Relaxed structures from a DFT study of PtCp adsorbed on Pt(111)

They can include metastable forms and reference structures, such as a clean host or a free molecule. Learned potentials proposed many of the starting structures, and made any amorphous part.

A slab (C5H5Pt77), relaxed in rev-vdW-DF2 with the first 38 atoms held:
87
Lattice="12.1874 0 0 -6.0937 10.5546 0 0 0 25" pbc="T T F"
Pt 0 0 6
Pt 4.811 0.555 6
Pt 9.622 1.111 6
Pt 2.245 1.667 6
Pt 7.056 2.222 6
Pt -0.321 2.777 6
Pt 4.49 3.333 6
Pt 9.301 3.889 6
Pt 1.924 4.444 6
Pt 6.735 5 6
Pt -0.641 5.555 6
Pt 4.169 6.111 6
Pt -3.207 6.666 6
Pt 1.604 7.222 6
Pt 6.414 7.777 6
Pt -0.962 8.333 6
Pt 3.849 8.888 6
Pt -3.528 9.444 6
Pt 1.283 9.999 6
Pt 3.207 0.37 8.283
Pt 8.018 0.926 8.283
Pt 0.641 1.481 8.283
Pt 5.452 2.037 8.283
Pt 10.263 2.592 8.283
Pt 2.886 3.148 8.283
Pt 7.697 3.703 8.283
Pt 0.321 4.259 8.283
Pt 5.132 4.814 8.283
Pt -2.245 5.37 8.283
Pt 2.566 5.925 8.283
Pt 7.377 6.481 8.283
Pt 0 7.036 8.283
Pt 4.811 7.592 8.283
Pt -2.566 8.147 8.283
Pt 2.245 8.703 8.283
Pt -5.132 9.258 8.283
Pt -0.321 9.814 8.283
Pt 4.49 10.369 8.283
Pt 1.609 0.183 10.544
Pt 6.419 0.746 10.539
Pt 11.231 1.284 10.54
Pt 3.857 1.859 10.54
Pt 8.666 2.403 10.543
Pt 1.284 2.961 10.54
Pt -1.282 4.068 10.544
Pt 3.529 4.631 10.544
Pt 0.955 5.74 10.54
Pt 3.208 7.403 10.544
Pt 0.637 8.514 10.538
Pt -1.922 9.631 10.544
Pt 2.895 10.176 10.539
Pt 6.107 3.537 10.563
Pt 8.343 5.183 10.558
Pt 5.777 6.295 10.558
Pt -1.622 6.848 10.563
Pt -4.165 7.961 10.558
Pt 5.468 9.053 10.562
Pt 0.007 0.018 12.842
Pt 4.822 0.565 12.838
Pt 9.629 1.112 12.84
Pt 2.257 1.683 12.838
Pt 7.067 2.217 12.838
Pt -0.309 2.778 12.838
Pt 4.492 3.338 12.84
Pt 9.325 3.87 12.843
Pt 1.923 4.451 12.836
Pt -0.626 5.556 12.841
Pt 4.149 6.116 12.843
Pt 1.607 7.233 12.838
Pt -0.945 8.344 12.841
Pt 3.846 8.9 12.841
Pt -3.509 9.478 12.843
Pt 1.29 10.005 12.832
Pt 6.726 4.964 12.878
Pt -3.155 6.678 12.877
Pt 6.393 7.825 12.876
Pt 7.381 6.493 14.856
H 7.12 4.204 16.721
H -2.711 5.538 16.731
H 5.114 6.033 16.725
C 6.775 7.556 16.748
H -3.255 8.2 16.726
H 6.24 8.501 16.709
C 7.242 5.283 16.753
C 8.487 5.988 16.757
C 6.178 6.251 16.75
C -3.988 7.398 16.752

A slab (C5H5Pt77), relaxed in rev-vdW-DF2 with the first 38 atoms held:
87
Lattice="12.1874 0 0 -6.0937 10.5546 0 0 0 25" pbc="T T F"
Pt 0 0 6
Pt 4.811 0.555 6
Pt 9.622 1.111 6
Pt 2.245 1.667 6
Pt 7.056 2.222 6
Pt -0.321 2.777 6
Pt 4.49 3.333 6
Pt 9.301 3.889 6
Pt 1.924 4.444 6
Pt 6.735 5 6
Pt -0.641 5.555 6
Pt 4.169 6.111 6
Pt -3.207 6.666 6
Pt 1.604 7.222 6
Pt 6.414 7.777 6
Pt -0.962 8.333 6
Pt 3.849 8.888 6
Pt -3.528 9.444 6
Pt 1.283 9.999 6
Pt 3.207 0.37 8.283
Pt 8.018 0.926 8.283
Pt 0.641 1.481 8.283
Pt 5.452 2.037 8.283
Pt 10.263 2.592 8.283
Pt 2.886 3.148 8.283
Pt 7.697 3.703 8.283
Pt 0.321 4.259 8.283
Pt 5.132 4.814 8.283
Pt -2.245 5.37 8.283
Pt 2.566 5.925 8.283
Pt 7.377 6.481 8.283
Pt 0 7.036 8.283
Pt 4.811 7.592 8.283
Pt -2.566 8.147 8.283
Pt 2.245 8.703 8.283
Pt -5.132 9.258 8.283
Pt -0.321 9.814 8.283
Pt 4.49 10.369 8.283
Pt 1.607 0.186 10.545
Pt 6.418 0.739 10.542
Pt 11.229 1.294 10.541
Pt 3.854 1.853 10.537
Pt 8.662 2.403 10.544
Pt 1.286 2.964 10.543
Pt -1.284 4.072 10.542
Pt 0.963 5.739 10.544
Pt 5.777 6.295 10.546
Pt -1.603 6.849 10.538
Pt 0.647 8.514 10.541
Pt -1.922 9.626 10.541
Pt 2.891 10.179 10.539
Pt 6.103 3.521 10.557
Pt 3.532 4.634 10.556
Pt 8.337 5.18 10.557
Pt 3.212 7.398 10.557
Pt -4.171 7.964 10.555
Pt 5.46 9.07 10.555
Pt 0.004 0.026 12.843
Pt 4.82 0.557 12.838
Pt 9.631 1.122 12.84
Pt 2.251 1.677 12.838
Pt 7.066 2.211 12.845
Pt -0.314 2.787 12.838
Pt 4.488 3.314 12.835
Pt 9.322 3.889 12.845
Pt 1.917 4.446 12.845
Pt -0.632 5.56 12.842
Pt -3.172 6.676 12.834
Pt 1.597 7.236 12.845
Pt -0.95 8.344 12.838
Pt 3.839 8.918 12.837
Pt -3.507 9.461 12.843
Pt 1.287 10.006 12.841
Pt 6.767 4.97 12.861
Pt 4.137 6.111 12.861
Pt 6.439 7.83 12.856
Pt 5.785 6.311 14.846
H 5.724 4.008 16.716
C 5.754 5.094 16.741
H 7.965 5.546 16.704
H 3.577 5.662 16.707
C 6.941 5.909 16.735
C 4.62 5.97 16.739
C 5.097 7.325 16.736
C 6.534 7.282 16.731
H 7.196 8.143 16.692
H 4.482 8.221 16.71

A slab (C5H5Pt77), relaxed in rev-vdW-DF2 with the first 38 atoms held:
87
Lattice="12.1874 0 0 -6.0937 10.5546 0 0 0 25" pbc="T T F"
Pt 0 0 6
Pt 4.811 0.555 6
Pt 9.622 1.111 6
Pt 2.245 1.667 6
Pt 7.056 2.222 6
Pt -0.321 2.777 6
Pt 4.49 3.333 6
Pt 9.301 3.889 6
Pt 1.924 4.444 6
Pt 6.735 5 6
Pt -0.641 5.555 6
Pt 4.169 6.111 6
Pt -3.207 6.666 6
Pt 1.604 7.222 6
Pt 6.414 7.777 6
Pt -0.962 8.333 6
Pt 3.849 8.888 6
Pt -3.528 9.444 6
Pt 1.283 9.999 6
Pt 3.207 0.37 8.283
Pt 8.018 0.926 8.283
Pt 0.641 1.481 8.283
Pt 5.452 2.037 8.283
Pt 10.263 2.592 8.283
Pt 2.886 3.148 8.283
Pt 7.697 3.703 8.283
Pt 0.321 4.259 8.283
Pt 5.132 4.814 8.283
Pt -2.245 5.37 8.283
Pt 2.566 5.925 8.283
Pt 7.377 6.481 8.283
Pt 0 7.036 8.283
Pt 4.811 7.592 8.283
Pt -2.566 8.147 8.283
Pt 2.245 8.703 8.283
Pt -5.132 9.258 8.283
Pt -0.321 9.814 8.283
Pt 4.49 10.369 8.283
Pt 11.22 1.287 10.53
Pt 6.11 3.509 10.529
Pt -1.287 4.066 10.532
Pt 8.34 5.183 10.537
Pt 5.771 6.29 10.543
Pt -1.598 6.84 10.534
Pt 3.2 7.405 10.537
Pt -4.165 7.968 10.534
Pt 0.639 8.501 10.542
Pt 5.457 9.074 10.536
Pt 2.879 10.177 10.54
Pt 1.616 0.21 10.582
Pt 6.408 0.739 10.556
Pt 3.836 1.84 10.569
Pt 8.653 2.396 10.551
Pt 1.292 2.959 10.576
Pt 3.516 4.631 10.553
Pt 0.979 5.705 10.586
Pt -1.915 9.629 10.559
Pt 4.456 3.453 12.727
Pt 9.616 1.098 12.841
Pt -0.368 2.769 12.803
Pt 9.287 3.887 12.834
Pt 6.75 5.014 12.839
Pt -0.654 5.543 12.838
Pt 4.172 6.174 12.843
Pt -3.216 6.657 12.835
Pt 1.599 7.22 12.849
Pt 6.42 7.787 12.834
Pt -0.964 8.286 12.84
Pt 3.846 8.89 12.838
Pt -3.544 9.418 12.84
Pt 1.292 9.972 12.84
Pt 6.074 10.547 12.833
Pt 4.802 0.463 12.855
Pt 7.084 2.193 12.882
Pt 2.22 1.642 12.991
Pt 1.915 4.433 13.007
Pt 5.26 2.231 14.797
C 2.166 2.186 15.031
C 2.011 3.69 15.059
H 1.015 4.106 15.278
H 1.291 1.62 15.384
C 3.418 1.895 15.8
C 3.125 4.215 15.796
H 3.274 5.272 16.015
H 3.511 0.942 16.327
C 3.94 3.162 16.288
H 4.632 3.294 17.125

A slab (C5H5Pt77), relaxed in rev-vdW-DF2 with the first 38 atoms held:
87
Lattice="12.1874 0 0 -6.0937 10.5546 0 0 0 25" pbc="T T F"
Pt 0 0 6
Pt 4.811 0.555 6
Pt 9.622 1.111 6
Pt 2.245 1.667 6
Pt 7.056 2.222 6
Pt -0.321 2.777 6
Pt 4.49 3.333 6
Pt 9.301 3.889 6
Pt 1.924 4.444 6
Pt 6.735 5 6
Pt -0.641 5.555 6
Pt 4.169 6.111 6
Pt -3.207 6.666 6
Pt 1.604 7.222 6
Pt 6.414 7.777 6
Pt -0.962 8.333 6
Pt 3.849 8.888 6
Pt -3.528 9.444 6
Pt 1.283 9.999 6
Pt 3.207 0.37 8.283
Pt 8.018 0.926 8.283
Pt 0.641 1.481 8.283
Pt 5.452 2.037 8.283
Pt 10.263 2.592 8.283
Pt 2.886 3.148 8.283
Pt 7.697 3.703 8.283
Pt 0.321 4.259 8.283
Pt 5.132 4.814 8.283
Pt -2.245 5.37 8.283
Pt 2.566 5.925 8.283
Pt 7.377 6.481 8.283
Pt 0 7.036 8.283
Pt 4.811 7.592 8.283
Pt -2.566 8.147 8.283
Pt 2.245 8.703 8.283
Pt -5.132 9.258 8.283
Pt -0.321 9.814 8.283
Pt 4.49 10.369 8.283
Pt 11.223 1.282 10.54
Pt 3.835 1.852 10.529
Pt 8.67 2.4 10.538
Pt 6.097 3.508 10.541
Pt -1.274 4.069 10.535
Pt 3.528 4.623 10.54
Pt 8.351 5.186 10.536
Pt 0.963 5.724 10.532
Pt 5.779 6.289 10.536
Pt 3.209 7.402 10.53
Pt 5.447 9.07 10.539
Pt 1.611 0.179 10.557
Pt 6.431 0.73 10.553
Pt 1.284 2.943 10.55
Pt -1.583 6.871 10.579
Pt -4.165 7.967 10.559
Pt 0.64 8.518 10.579
Pt -1.916 9.608 10.568
Pt 2.859 10.17 10.586
Pt 4.926 0.609 12.726
Pt 9.636 1.106 12.845
Pt 7.11 2.262 12.847
Pt -0.318 2.765 12.843
Pt 4.504 3.349 12.839
Pt 9.322 3.883 12.837
Pt 1.933 4.42 12.836
Pt 6.749 5 12.835
Pt -0.629 5.525 12.835
Pt 4.183 6.098 12.834
Pt -3.2 6.636 12.839
Pt 1.637 7.17 12.804
Pt 6.399 7.751 12.839
Pt 3.852 8.869 12.841
Pt 6.072 10.541 12.841
Pt 2.214 1.666 12.888
Pt -3.576 9.374 12.855
Pt -0.951 8.291 12.99
Pt 1.288 9.984 13.002
Pt 3.491 0.358 14.8
C -0.515 8.627 15.032
C 0.687 9.545 15.057
H 1.672 9.104 15.276
H -0.326 7.602 15.384
C 6.4 0.162 15.792
C -1.583 9.339 15.801
H 7.068 0.996 16.01
C 5.075 0.034 16.286
H -2.341 8.754 16.33
H 4.7 0.629 17.124

A slab (C5H5Pt77), relaxed in rev-vdW-DF2 with the first 38 atoms held:
87
Lattice="12.1874 0 0 -6.0937 10.5546 0 0 0 25" pbc="T T F"
Pt 0 0 6
Pt 4.811 0.555 6
Pt 9.622 1.111 6
Pt 2.245 1.667 6
Pt 7.056 2.222 6
Pt -0.321 2.777 6
Pt 4.49 3.333 6
Pt 9.301 3.889 6
Pt 1.924 4.444 6
Pt 6.735 5 6
Pt -0.641 5.555 6
Pt 4.169 6.111 6
Pt -3.207 6.666 6
Pt 1.604 7.222 6
Pt 6.414 7.777 6
Pt -0.962 8.333 6
Pt 3.849 8.888 6
Pt -3.528 9.444 6
Pt 1.283 9.999 6
Pt 3.207 0.37 8.283
Pt 8.018 0.926 8.283
Pt 0.641 1.481 8.283
Pt 5.452 2.037 8.283
Pt 10.263 2.592 8.283
Pt 2.886 3.148 8.283
Pt 7.697 3.703 8.283
Pt 0.321 4.259 8.283
Pt 5.132 4.814 8.283
Pt -2.245 5.37 8.283
Pt 2.566 5.925 8.283
Pt 7.377 6.481 8.283
Pt 0 7.036 8.283
Pt 4.811 7.592 8.283
Pt -2.566 8.147 8.283
Pt 2.245 8.703 8.283
Pt -5.132 9.258 8.283
Pt -0.321 9.814 8.283
Pt 4.49 10.369 8.283
Pt 1.606 0.193 10.539
Pt 6.421 0.738 10.541
Pt 11.244 1.3 10.55
Pt 3.847 1.856 10.538
Pt 6.091 3.518 10.539
Pt -1.285 4.058 10.549
Pt 5.783 6.289 10.525
Pt -1.596 6.871 10.521
Pt -4.165 7.962 10.534
Pt 5.454 9.068 10.537
Pt -1.918 9.639 10.533
Pt 2.892 10.184 10.539
Pt 8.664 2.407 10.554
Pt 1.291 2.994 10.59
Pt 3.512 4.625 10.567
Pt 8.352 5.172 10.556
Pt 0.981 5.748 10.554
Pt 3.199 7.405 10.566
Pt 0.665 8.5 10.586
Pt -0.655 5.667 12.712
Pt 4.818 0.578 12.839
Pt 9.614 1.094 12.834
Pt 2.261 1.661 12.838
Pt 7.061 2.231 12.844
Pt 4.51 3.332 12.838
Pt 6.752 5.003 12.841
Pt 4.223 6.118 12.798
Pt -3.224 6.696 12.833
Pt 6.427 7.781 12.835
Pt -0.977 8.404 12.84
Pt 3.861 8.89 12.837
Pt -3.527 9.459 12.837
Pt 1.292 10.023 12.842
Pt 6.106 10.525 12.841
Pt -0.316 2.693 12.857
Pt 9.281 3.882 12.911
Pt 1.945 4.443 13.001
Pt 1.605 7.225 12.995
Pt -1.055 4.317 14.814
C 1.936 5.019 15.038
C 1.735 6.518 15.051
H 2.608 7.155 15.264
H 2.926 4.677 15.374
C 0.795 4.452 15.825
C 0.53 6.776 15.789
H 0.137 7.772 15.995
C -0.013 5.568 16.296
H 0.937 3.516 16.373
H -0.722 5.544 17.128
